Q: What does GGA-PBE give for FeCo5Ge4 [Cm]?
A: The largest atomic moment is 2.09 μB, the magnetisation is 0.36 T, the size of the spin polarisation at Fermi level is 48 % and the lead of parallel spins over the best other order is 130 meV per magnetic atom.

Task: estimate the r2SCAN+U result for Fe4O(BO3)3 [P3].
Answer: largest atomic moment 3.97 μB, magnetisation 0.06 T and lead of parallel spins over the best other order -139 meV per magnetic atom

Task: estimate the r²SCAN result for Ti4Fe3Pd [Im-3m].
Answer: largest atomic moment 1.96 μB, magnetisation 0.12 T and size of the spin polarisation at Fermi level 28 %

Q: What does r2SCAN+rVV10 give for Mn2PSe [C2]?
A: The largest atomic moment is 3.89 μB, the magnetisation is 0.00 T, the size of the spin polarisation at Fermi level is 0.0 % and the lead of parallel spins over the best other order is -23.7 meV per magnetic atom.

Task: estimate the r2SCAN+U result for MgFeF6 [P-1].
Answer: largest atomic moment 3.32 μB, magnetisation 0.00 T and lead of parallel spins over the best other order -2 meV per magnetic atom

Q: What does r²SCAN give for ScMnPd2 [Fm-3m]?
A: The largest atomic moment is 4.24 μB, the magnetisation is 0.80 T, the size of the spin polarisation at Fermi level is 3 % and the lead of parallel spins over the best other order is 14 meV per magnetic atom.

Task: estimate the r2SCAN+U result for KLi2MnF6 [P2/m] (remark: the magnetic order is undecided).
Answer: largest atomic moment 4.23 μB, magnetisation 0.37 T and lead of parallel spins over the best other order 0.0 meV per magnetic atom

Task: estimate the r²SCAN result for Fe2Ni3Be [P4/mmm] (remark: the magnetic order is undecided).
Answer: largest atomic moment 2.97 μB, magnetisation 1.32 T, size of the spin polarisation at Fermi level 39 % and lead of parallel spins over the best other order 3.1 meV per magnetic atom

Q: What does r2SCAN+rVV10 give for Mn2CrHf2N5 [P21/m]?
A: The largest atomic moment is 3.97 μB, the magnetisation is 0.00 T and the lead of parallel spins over the best other order is -115 meV per magnetic atom.

Q: What does r²SCAN give for K3Ni2Cl2F5 [I4/mmm]?
A: The largest atomic moment is 1.66 μB, the magnetisation is 0.00 T and the lead of parallel spins over the best other order is -85 meV per magnetic atom.

Q: What does r2SCAN+rVV10 give for VTcBr6 [R3]?
A: The largest atomic moment is 2.30 μB and the magnetisation is 0.00 T.

Task: estimate the r2SCAN+U result for CoMn2O6 [C2/m].
Answer: largest atomic moment 2.59 μB and magnetisation 0.00 T

Q: What does r2SCAN+U give for SrCo2OsO6 [P-31c] (remark: the magnetic order is undecided)?
A: The largest atomic moment is 2.56 μB, the magnetisation is 0.34 T, the size of the spin polarisation at Fermi level is 100 % and the lead of parallel spins over the best other order is -37 meV per magnetic atom.

Task: estimate the r2SCAN+rVV10 result for Fe3VS4 [P6_3mc].
Answer: largest atomic moment 3.20 μB, magnetisation 0.00 T and lead of parallel spins over the best other order -226 meV per magnetic atom

Q: What does r²SCAN give for Co8H [Fm-3m]?
A: The largest atomic moment is 2.05 μB, the magnetisation is 1.90 T, the size of the spin polarisation at Fermi level is 67 % and the lead of parallel spins over the best other order is 107.6 meV per magnetic atom.

Task: estimate the r2SCAN+rVV10 result for Cu2MoI2Cl3 [Amm2].
Answer: largest atomic moment 1.69 μB and magnetisation 0.00 T

Task: estimate the r2SCANh result for Ba3V4O12 [Cmm2].
Answer: largest atomic moment 0.66 μB, magnetisation 0.00 T and lead of parallel spins over the best other order -25 meV per magnetic atom

Q: What does GGA-PBE give for half-Heusler MnPdTe?
A: The largest atomic moment is 4.17 μB, the magnetisation is 0.00 T, the size of the spin polarisation at Fermi level is 0.0 % and the lead of parallel spins over the best other order is -47 meV per magnetic atom.

Q: What does r2SCAN+U give for Ni5O6 [C2/m]?
A: The largest atomic moment is 1.81 μB, the magnetisation is 0.00 T and the lead of parallel spins over the best other order is -74 meV per magnetic atom.

Task: estimate the r2SCAN+U result for Li3NiO4 [P4_12_12].
Answer: largest atomic moment 0.81 μB and magnetisation 0.18 T

Q: What does r2SCAN+rVV10 give for AgMnP2Se6 [C2]?
A: The largest atomic moment is 4.08 μB, the magnetisation is 0.20 T, the size of the spin polarisation at Fermi level is 100 % and the lead of parallel spins over the best other order is 7 meV per magnetic atom.

Experiment gives Fe (Im-3m) an ordered moment of 2.2 μB (for Fe, polarized neutron diffraction) and a saturation magnetisation of 2.14 T (bcc).
Q: What does GGA-PBE give for ferrite (elemental iron)?
A: The largest atomic moment is 2.22 μB, the magnetisation is 2.23 T, the size of the spin polarisation at Fermi level is 50 % and the lead of parallel spins over the best other order is 80 meV per magnetic atom.

Task: estimate the r²SCAN result for AgPbF4 [I4/mcm].
Answer: largest atomic moment 0.56 μB, magnetisation 0.00 T and lead of parallel spins over the best other order -4 meV per magnetic atom

Task: estimate the r2SCAN+U result for Ba3Mn4O9 [P-6m2] (remark: the magnetic order is undecided).
Answer: largest atomic moment 4.27 μB, magnetisation 0.33 T and lead of parallel spins over the best other order -61 meV per magnetic atom